compound; symmetry; case; theory; remark; calculated E_gap [eV]; experiment
Na2PtH4; I4/mmm, No. 139; -; DFT (PBEsol); -; 2.1; -
c-BN; -; under biaxial strain of -1% in the (110) plane; GLLB-SC; -; 6.5; unstrained BN (cubic, F-43m): band gap = 6.0 eV (uncertainty 0.5 eV, X-ray emission spectra)
CaAlSiH; P3m1, No. 156; -; HSE06@PBE; -; 0.7; -
Sn2ZnO3; P-3m1; -; DFT (PBE); -; 0.0; -
Ti3SiRu4; Im-3m, No. 229; -; DFT (PBEsol); -; 0.0; -
rock-salt BaTe; Fm-3m; +1.5% uniaxial strain along [001]; DFT (LDA); -; 1.4; -
beta-GaN; -; -; DFT (PBEsol); -; 1.7; band gap = 3.3 eV (zincblende, 0 K)
hexagonal La2O2S; P-3m1; +4.5% biaxial strain in the (0001) plane; HSE06@PBE; -; 4.5; -
wurtzite CdSe; P6_3mc, No. 186; pressure: 2 GPa; rSCAN; -; 1.1; CdSe (P63mc) at ambient pressure: band gap = 1.7 eV (bulk)
RbSnAs; P6_3mc, No. 186; lattice parameters set to KSnAs values; PBE0@PBE; doubtful: the step to a band edge, which was taken from another method's bands, may not hold here; 1.1; -
TiIn2; P4/mmm; -; DFT (PBEsol); -; 0.0; -
alpha-quartz SiO2; P3_121, No. 152; +3.6% uniaxial strain parallel to [0001]; mBJ; -; 8.4; unstrained SiO2 (α-quartz, P3121): band gap = 8.9 eV
La2PTe; P4/mmm; -; hybrid DFT (HSE06); -; 0.0; -
B1 SrSe; -; ε = -2.4% along [110], all other strain components zero; DFT (LDA); -; 2.0; unstrained SrSe (NaCl type, Fm-3m): band gap = 3.81 eV (single crystal, 2 K, indirect, X conduction band to Gamma valence band)
AlAs; -; pressure: 2 GPa; HSE06@PBE; -; 2.1; AlAs (zincblende, F-43m) at ambient pressure: band gap = 2.15 eV (300 K, indirect)
double perovskite Ba2MgWO6; Fm-3m, No. 225; pressure: 5 GPa; HSE06@PBE; -; 4.7; -